Simulation summary

[r2SCAN meta-GGA] Pd₅Co (space group P4/mmm) (remark: not the ground state): density of states within about 0.4 eV of the Fermi level = 1.233 states/eV per atom, highest zone-centre vibration of the computed cell = 243.8 cm⁻¹, largest spin moment on one atom = 2.277 μB
[HSE06 hybrid DFT] In₂AsN (space group P4/mmm), at 8 GPa: lowest optical phonon at the zone centre (negative if imaginary) = -169.0 cm⁻¹
[PET-OMat-S (machine-learned potential)] Sr₂AuSb (space group Fm3̄m): formation energy = -0.94 eV per atom
[GAM] Co₄Pt (space group Immm): magnetic moment = 1.57 μB per atom
[GGA-PBEsol] IrNiSi₂ (space group Pmc2₁) (remark: without LO-TO splitting): highest zone-center phonon = 437 cm⁻¹
[GGA-PBEsol] Rb₃AgTe (space group P6₃/m): bulk modulus = 14 GPa
[r2SCAN meta-GGA] Cu3AsSe4 (space group I-42m), +3% shear strain between [110] and [001]: mean distance to the nearest neighbour = 2.387 Å, shortest distance from Se to its first shell of neighbours = 2.375 Å, longest distance from Se to its first shell of neighbours = 2.479 Å
[r2SCAN meta-GGA] Ca2MoSeO8 (space group I-4) (remark: doubtful): electron effective mass = 5.45 electron masses
[GGA-PBEsol] CsLiGa₂S₄ (space group I4̄): volume = 24.6 Å³ per atom
[HISS] NaAgAu₂Se₂ (space group C2/m): theoretical band gap = 2.17 eV
[PBEsol+SOC] Cu₂NiCo (space group P4/mmm): theoretical band gap = 0.00 eV
[GGA-PBEsol] CaMgSi (space group F4̄3m): bulk modulus = 46 GPa